{"formula": "La_Hf in an amorphous-HfO2 stack with TiN(001) electrodes on both sides", "case": "in a-HfO2, 8.5 Å from the outermost atomic plane of the electrode at interface 2, coordinated by 6 O, 8.6×10¹³ cm⁻²", "xc": "hybrid DFT (HSE06)", "remark": "one site in one model; a hybrid's energy for a metal is a doubtful reference; not checked against measurements", "formation energy at the electrode's Fermi level (against double hcp La and hcp Hf) [eV]": -0.74}
{"formula": "Cl on O's site in a stack of orthorhombic Hf0.5Zr0.5O2 between W(001) electrodes with 6.0 more O per nm²", "case": "N = 7.5×10¹³ cm⁻², 1.5 Å from the electrode's outermost plane at interface 1, site with 1 W and 2 Zr bonds", "xc": "DFT (r2SCAN)", "remark": "one site in one model; the defect moves or rebonds away from this site; not checked against measurements", "formation energy at the electrode's Fermi level (against Cl2 molecules and O2 molecules) [eV]": 3.49}
{"formula": "oxygen vacancy in an O-rich W(110)/a-HfO2/W(110) stack (6.2 additional O per nm²)", "case": "in a-HfO2, 5.7 Å from the outermost atomic plane of the electrode at interface 1, coordinated by 4 Hf, 8.8×10¹³ cm⁻²", "xc": "LAK", "remark": "one site in one model; includes another atom's leaving its site; includes a wider rearrangement of the stack; not checked against measurements", "formation energy at the electrode's Fermi level (against O2 molecules) [eV]": 5.01, "scavenging energy to move this site's O into the electrode (negative if favourable) (between the electrode's inner atoms) [eV]": 5.50, "energy to move this site's O to the nearer interface (negative if favourable) [eV]": 1.13}
{"formula": "H on O's site in a stack of monoclinic HfO2(010) between Mo(110) electrodes with 5.6 more O per nm²", "case": "1.8 Å from the electrode's outer plane at interface 1, at a site bonded to 2 Hf + 1 Mo, 9.4×10¹³ per cm²", "xc": "LAK", "remark": "one site in one model; not checked against measurements", "formation energy at the electrode's Fermi level (against H2 molecules and O2 molecules) [eV]": 4.07}
{"formula": "substitutional Al_Zr in a TiN(111)/o-Hf0.5Zr0.5O2/TiN(111) stack", "case": "2.8 Å from the electrode's outer plane at interface 1, at a site bonded to 6 O, 6.3×10¹³ per cm²", "xc": "DFT (PBEsol)", "remark": "one site in one model; not checked against measurements", "formation energy at the electrode's Fermi level (against fcc Al and hcp Zr) [eV]": 0.99}
{"formula": "interstitial F in a TiN(001)/m-ZrO2(010)/TiN(001) stack", "case": "1.9 Å from the outermost electrode layer at interface 1, areal density 9.2×10¹³ cm⁻²", "xc": "DFT (PBEsol)", "remark": "one site in one model; the defect moves or rebonds away from this site; not checked against measurements", "formation energy at the electrode's Fermi level (against F2 molecules) [eV]": -4.67}
{"formula": "O substituting for N in a TaN(001)/monoclinic HfO2(001)/TaN(001) stack", "case": "located in the electrode at a distance of 4.3 Å from interface #1, CN = 6 (Ta), areal concentration 7.5×10¹³ cm⁻²", "xc": "hybrid DFT (HSE06)", "remark": "one site in one model; includes a wider rearrangement of the stack; not checked against measurements", "formation energy at the electrode's Fermi level (against O2 molecules and N2 molecules) [eV]": -1.08}
{"formula": "V_O defect in a stack of a-Al2O3 sandwiched between W(110) electrodes", "case": "N = 8.8×10¹³ cm⁻², 1.4 Å from the electrode's outermost plane at interface 1, site with 1 Al and 3 W bonds", "xc": "hybrid DFT (HSE06)", "remark": "one site in one model; not checked against measurements", "formation energy at the electrode's Fermi level (against O2 molecules) [eV]": 4.18, "scavenging energy to move this site's O into the electrode (negative if favourable) (between the electrode's inner atoms) [eV]": 4.89}
{"formula": "V_O in a TaC(001)/m-HfO2(001)/TaC(001) stack", "case": "N = 7.5×10¹³ cm⁻², 2.1 Å from the electrode's outermost plane at interface 1, site with 2 Hf and 1 Ta bonds", "xc": "LAK", "remark": "one site in one model; includes another atom's leaving its site; not checked against measurements", "formation energy at the electrode's Fermi level (against O2 molecules) [eV]": 5.21, "scavenging energy to move this site's O into the electrode (negative if favourable) (between the electrode's inner atoms) [eV]": 6.89, "scavenging energy to move this site's O into the electrode (negative if favourable) (in a vacancy of C that the electrode already has) [eV]": 2.55, "energy to move this site's O to the nearer interface (negative if favourable) [eV]": 1.00}
{"formula": "oxygen vacancy in a Ti3AlC(001)/a-HfO2/Ti3AlC(001) electrode stack", "case": "N = 7.2×10¹³ cm⁻², 2.1 Å from the electrode's outermost plane at interface 2, site with 2 Hf and 1 Ti bonds", "xc": "hybrid DFT (HSE06)", "remark": "one site in one model; run without spin; not checked against measurements", "formation energy at the electrode's Fermi level (against O2 molecules) [eV]": 5.58, "scavenging energy to move this site's O into the electrode (negative if favourable) (between the electrode's inner atoms) [eV]": 1.35, "scavenging energy to move this site's O into the electrode (negative if favourable) (in a vacancy of C that the electrode already has) [eV]": 0.00, "energy to move this site's O to the nearer interface (negative if favourable) [eV]": 0.29}
{"formula": "substitutional H at the O site in an amorphous SiO2 stack between Ru(0001) electrodes with 1.1 extra O/nm²", "case": "in a-SiO2, 10.3 Å from the outermost atomic plane of the electrode at interface 1, coordinated by 2 Si, 10.5×10¹³ cm⁻²", "xc": "LAK", "remark": "one site in one model; a lone defect's would differ; not checked against measurements", "formation energy at the electrode's Fermi level (against H2 molecules and O2 molecules) [eV]": 6.11}
{"formula": "Pt(111)/m-HfO2(010)/Pt(111) stack with an interstitial H", "case": "1.7 Å from the outermost electrode layer at interface 1, areal density 9.4×10¹³ cm⁻²", "xc": "DFT (PBEsol)", "remark": "one site in one model; not checked against measurements", "formation energy at the electrode's Fermi level (against H2 molecules) [eV]": -0.40}
{"formula": "vacant O site in a stack of non-crystalline SiO2 between TiN(001) contacts with 1.7×10¹⁴ more O atoms per cm²", "case": "N = 8.6×10¹³ cm⁻², 1.9 Å from the electrode's outermost plane at interface 2, site with 1 Si and 1 Ti bonds", "xc": "LAK", "remark": "one site in one model; not checked against measurements", "formation energy at the electrode's Fermi level (against O2 molecules) [eV]": 5.20, "scavenging energy to move this site's O into the electrode (negative if favourable) (on an inner site of the electrode's N, which is pushed towards the interface or into it) [eV]": 3.01, "scavenging energy to move this site's O into the electrode (negative if favourable) (in a vacancy of N that the electrode already has) [eV]": 0.68, "energy to move this site's O to the nearer interface (negative if favourable) [eV]": 0.88}
{"formula": "N interstitial in a TaN(001)/amorphous SiO2/TaN(001) stack containing 4.0 additional O per nm²", "case": "2.0 Å from the outermost electrode layer at interface 1, areal density 8.0×10¹³ cm⁻²", "xc": "hybrid DFT (HSE06)", "remark": "one site in one model; includes a wider rearrangement of the stack; not checked against measurements", "formation energy at the electrode's Fermi level (against N2 molecules) [eV]": -0.03}
{"formula": "N_O substitutional defect in an Pt(111)/amorphous SiO2/Pt(111) metal-insulator-metal stack", "case": "N = 9.9×10¹³ cm⁻², 1.3 Å from the electrode's outermost plane at interface 1, site with 2 Pt and 1 Si bonds", "xc": "hybrid DFT (HSE06)", "remark": "one site in one model; its own relaxation would lower it; run without spin; not checked against measurements", "formation energy at the electrode's Fermi level (against N2 molecules and O2 molecules) [eV]": 1.81}
{"formula": "an O vacancy in a stack of amorphous SiO2 between W(110) electrodes with 1.8 more O per nm²", "case": "1.7 Å from the electrode's outer plane at interface 1, at a site bonded to 1 Si + 2 W, 8.8×10¹³ per cm²", "xc": "LAK", "remark": "one site in one model; not checked against measurements", "formation energy at the electrode's Fermi level (against O2 molecules) [eV]": 3.90, "scavenging energy to move this site's O into the electrode (negative if favourable) (between the electrode's inner atoms) [eV]": 4.60, "energy to move this site's O to the nearer interface (negative if favourable) [eV]": -0.22}